Within LAK ΔSCF on r2SCAN geometries, a Zn atom (neighbours O at 1.94, 1.97 and 2.06 Å; H at 1.85 Å; nearest metal In at 2.97 Å; 1.85 Å from the defect) at an O vacancy holding one H (charge -1; as H on metal; the missing O was bonded to 2 In and 2 Zn; nearest metals Zn at 1.7 Å, Zn at 2.0 Å, In at 2.1 Å, In at 2.1 Å and In at 3.1 Å) in amorphous 1:1:2 indium-gallium-zinc oxide (remark: not checked against measurements; a learned potential made the glass; it may ionize in a larger cell; metals trap two of the electrons, and in HSE06 such forms are almost never as stable as charge +1; without the cell's charged background, about 0.2 eV higher per unit of positive charge) is found to have a Zn 2p XPS binding energy shift vs. the mean over Zn atoms in the defect-free film of 0.61 eV.

N on O's site near the interface of SiO2 on the polar faces of GaN (1.3 Å into the amorphous SiO2 from interface 1, the Ga face, (0001), of GaN against SiO2, at a site bonded to 1 Ga + 1 Si) was studied in HSE (remark: one site in one model; a metastable level; includes a wider rearrangement of the stack; this method missed its lab check; includes rebonding), where its vertical trap level above EV of GaN, charge state +2 → +1 equals 3.13 eV, its structural relaxation energy after vertical charging, q = +2 to q = +1 equals 2.30 eV and its mass-weighted displacement ΔQ between charge states +2 and +1 equals 18.6 amu^½ Å.

Mg on Al's site next to a vacancy of Al in theta-Al2O3 (C2/m) (charge -1, spin 3/2, on the Al site with 4 O at a mean 1.77 Å and the Al site with 6 O at a mean 1.93 Å, about Cs symmetry, nucleus: O with 3 Al at 1.93 to 1.97 Å, 8.94 Å from the atom with the most spin) was studied in r2SCAN on HSE06 geometries (remark: the ground state is unsure; in a test radical the isotropic part was over 25% off the all-electron value), where its ¹⁷O A_iso equals -33.3 MHz and its ¹⁷O dipolar hyperfine coupling T (A∥ = a_iso + 2T) equals -38.2 MHz.

Within rev-vdW-DF2//r2SCAN+rVV10, the reaction O-H* + SiCl4 + pyridine → O-SiCl3* + pyridine·HCl (first ligand exchange) on α-cristobalite SiO2(101) with 4.9 single silanols per nm² (1.63 nm² cell) (remark: not checked against measurements) is found to have a pre-reaction co-adsorption energy of both molecules, negative if bound of -1.31 eV, a reaction energy with reactants and products at infinite separation of -0.77 eV, a ΔE_rxn (separated reactants → separated products, best site found) of -0.98 eV, a reaction energy from isolated reactants to adsorbed products (before desorption) of -1.93 eV and an energy of desorption of the volatile reaction product of 1.17 eV.

the gas-phase dissociation Zr(NMe2)3(O2CH) → Zr(NMe2)3 + O2CH was studied in B2GP-PLYP-D3(BJ)//ωB97X-D3(BJ) (remark: not checked against measurements), where its bond dissociation energy at 0 K equals 5.93 eV.

Within HSE06 ΔSCF on r2SCAN geometries, an In atom (neighbours O at 2.12, 2.18, 2.29, 2.31 and 2.63 Å; H at 1.72 Å; nearest metal In at 3.38 Å; 1.72 Å from the defect) at interstitial H (charge -1; as H on metal; nearest metals In at 1.7 Å, In at 3.1 Å, In at 3.1 Å, In at 3.2 Å and In at 3.5 Å) in In₂O₃ (amorphous) (remark: not checked against measurements; a learned potential made the glass; usually not the lowest form at this charge; includes a lasting rearrangement of the glass; without the cell's charged background, about 0.2 eV higher per unit of positive charge) is found to have an In 3d XPS binding energy shift vs. the mean over In atoms in the defect-free film of -0.07 eV.

Reᵢ in dititanium nitride (Ti₂N) (P4₂/mnm) was studied in r²SCAN, where its Re magnetic moment equals 0 μ_B, its V_rel equals 21.2 Å³ and its shortest Re-Ti interatomic distance equals 2.19 angstrom.

the product complex of the gas-phase ligand exchange Ir(EtCp)(CO)2 + Al(CH3)3 → Ir(CH3)(CO)2 + Al(EtCp)(CH3)2 (2S+1 = 1) was studied in ωB97X-D3(BJ), where its distance between the Al and C atoms that become bonded in the reaction equals 2.31 angstrom and its aluminum-carbon bond order from Mayer analysis for the bond that the reaction forms equals 0.67.

the gas-phase conversion of GeH₃I to GeH₂I₂ via protonolysis by HI with release of H₂ was studied in PBE0-D3(BJ)//ωB97X-D3(BJ) (remark: the same calculation in ωB97M-V missed its lab check on activation energies), where its enthalpy barrier at 298 K with respect to the free reactants on the singlet potential energy surface equals 128.1 kJ/mol.

Ga–As bond cleavage in Ga(OH)₂(H₂O)-AsH₂ (a cluster model of GaAs) by HF in aqueous solution (no extra explicit H2O, [etchant] = 1 M, pathway where the new group coordinates to the metal first) was studied in ωB97M-V/C-PCM//B3LYP-D4 (remark: this method missed its lab check; the metal has fewer neighbors than in many solids, so may react far more easily than its film; the metal may hold too few waters; ωB97M-V's barriers on metals are below measured ones), where its Δ‡G at 25 °C (greatest increase from the reactants or any preceding local minimum) equals 100.6 kJ/mol and its decadic logarithm of the Eyring–Polanyi rate per bond in s⁻¹ at 25 °C with etchant at 1 mol dm⁻³ equals -4.8.

a free-standing (110) film of 6 cation layers cut from rutile (P42/mnm) GeO2 (2×1 cell, bare, doped with 2 N for O and 1 O vacancy per 36 Å² cell, dopants in the outermost cation layer) was studied in LDA on r2SCAN+rVV10 geometries (remark: the same calculation in r2SCAN+rVV10 missed its lab check), where its seg. energy w.r.t. film centre (negative = favourable) equals -0.895 eV per N.

the reaction Co(tmeda)Cl* → Co(tmeda)* + Cl* on Co/Si-terminated CoSi2(110) (tmeda: tetramethylethylenediamine) was studied in harmonic transition-state theory on RPBE//rev-vdW-DF2 (remark: only an estimate, as no saddle converged), where its lg(k_fwd/s⁻¹) at 200 °C equals 10.7, its lg(k_fwd/s⁻¹) at 300 °C equals 11.1, its lg(k_fwd/s⁻¹) at 400 °C equals 11.3 and its log10 of the reverse reaction rate per site in s⁻¹ at unit coverages and 300 °C equals 7.1.

Within rev-vdW-DF2, MoBr₄* → MoBr₃* + Br* on I-precovered, Si-terminated tetragonal MoSi₂(112) (5.6 I/nm²) (simulation cell of 1.24 nm² in the surface plane) (remark: this method missed its lab check on clean surfaces' barriers; the surface itself rearranges; the layer rearranges into a higher form than its reference, and a lower one may exist; the search may have missed a lower arrangement of the layer) is found to have an activation energy from the adsorbed reactant of 0.88 eV, a transition-state energy relative to the gas-phase reactant of 0.47 eV and a change in transition-state energy from the clean surface, with both energies relative to the gas of 3.40 eV.

The reaction Al-N + H2S → Al-SH + H-N of one molecule with one Al-N bond in amorphous AlN (at one 1.84 Å bond picked for a low transition state, with the attacked Al bonded to 4 N, and the leaving N to 4 Al at angles of 87°, 119° and 125° to the bond) was studied in transition-state theory on r2SCAN+rVV10 (remark: not checked against measurements; a learned potential made the glass; other bonds change too; the attacked bond doesn't fully break; no tunnelling or back reaction), where its log₁₀(k0/s⁻¹) at 25 °C, with the zero-point term absorbed into the prefactor k0 equals 13.9, its log₁₀(k0/s⁻¹) at 400 °C, with the zero-point term absorbed into the prefactor k0 equals 13.5 and its log₁₀(k0/s⁻¹) at 900 °C, with the zero-point term absorbed into the prefactor k0 equals 13.4.

Within r²SCAN, C on Si's site next to vanadium (V, which isn't a vacancy) on Si's site in 4H-SiC (P63mc) (in its lowest form at each charge) (remark: not checked against measurements) is found to have a lowest principal elastic dipole moment at charge 0 (positive sign: defect expands the lattice) of -12.7 eV, an intermediate eigenvalue of the elastic dipole tensor in charge state 0 (positive for lattice expansion) of -9.3 eV and a largest principal value of the elastic dipole tensor in charge state 0 (positive for lattice expansion) of -4.8 eV.

The etch step (*Ge)(*GeH)(*Si)SiH → the surface without it + SiH2(g) (SiH2 leaving, with its neighbour's H) on Si₀.₅Ge₀.₅(100)(2×1) with two H per dimer (one on each atom) (at the Si that starts bonded to H at 1.49, Si at 2.36, Ge at 2.40 and Ge at 2.45 Å, whose 2.40 Å bond breaks, whose 2.36 Å bond breaks, whose 2.45 Å bond breaks, 1.22 nm² cell) was studied in r2SCAN+rVV10 (remark: not checked against measurements; one random arrangement of the alloy), where its reaction energy (to the separated products, at the best site found) equals 5.94 eV.

Mn_Hf in hafnium zirconate (HfZrO₄) (Pc) (polar orthorhombic phase, Hf and Zr in alternate (001) planes, charge -1, spin 2, about C1 symmetry, nucleus: Zr with 7 O at 2.04 to 2.25 Å, 3.37 Å from the atom with the most spin) was studied in PBEsol on HSE06 geometries (remark: hardly checked against measurements for such a metal; the isotropic part lacks core polarization), where its b(⁹¹Zr) (axial hf coupling, A∥ = a + 2b) equals -0.30 MHz.

Within LAK on r2SCAN geometries, an O atom (bonded to 3 Ga; 2.90 Å from the defect) at an O vacancy with one H 3.9 Å away (charge -1; as H on metal; the missing O was bonded to 2 Ga and 2 Zn; the metals nearest to the vacant site are Ga at 1.4 Å, Ga at 1.7 Å, Ga at 2.1 Å, Ga at 3.0 Å and Ga at 3.6 Å) in non-crystalline Ga-Zn oxide of metal composition Ga:Zn = 5:1 (remark: such values missed their lab check; a learned potential made the glass; metals trap two of the electrons) is found to have a ¹⁷O quadrupole coupling C_Q (eQV_zz/h) of 6.16 MHz.

The Mg_Hf–Hᵢ pair in monoclinic hafnium(IV) oxide (spin-polarized, total moment 1 μB at charge state 0 and 0 μB at charge state -1) was studied in DD-r2SCAN (remark: one charge is never the lowest (negative U)), where its mass-weighted displacement ΔQ between charge states 0 and -1 equals 3.64 amu^½ Å and its largest single-atom relaxation between charge states 0 and -1 equals 0.24 angstrom.

Within rev-vdW-DF2, OH₂-for-Se substitution in a suspended 2H-WSe₂ monolayer is found to have a most stable charge state for EF at midgap of 0.00 e.

Within G0W0@ωB97X-D3(BJ)//ωB97X-D3(BJ), gaseous MoCl4Br (name: bromotetrachloromolybdenum) (remark: not checked against measurements) is found to have a binding energy of occupied level 19, counted from the highest, with levels of like energy grouped of 25.4 eV and a binding energy of occupied level 20, counted from the highest, with levels of like energy grouped of 26.1 eV.

the reaction HCOOH* → CHOH* + O* on Ru(0001) precovered with 9.8 O per nm² (1.02 nm² cell) was studied in RPBE//rev-vdW-DF2 (remark: not checked against measurements), where its ΔE_rxn (species adsorbed separately) equals 0.82 eV.

Within ωB97M-V/SMD//B3LYP-D4, the intermediate in the aqueous cleavage of the Ge-Si bond of GeH(SiH3)2-SiH3 (a cluster model of SiGe) by OH⁻ with N(CH3)4⁺ (3 further explicit waters, etchant at 1 mol/L, its parts already together, direct path with no adduct; at this point: with the bond broken and a new group on the center) is found to have an IAO atomic charge at the Ge centre of 0.45 e, an intrinsic atomic orbital (IAO) charge of the departing silicon of -0.27 e and a Wiberg bond index of the newly formed Ge–O bond of 0.72.

the gas-phase ion-pair formation e⁻ + Sb(NMe2)3 → Sb(NMe2)2⁻ + NMe2⁺ (rearranged) + e⁻ was studied in B2GP-PLYP-D3(BJ)//ωB97X-D3(BJ) (remark: not checked against measurements), where its 0 K thermochemical threshold energy equals 7.05 eV.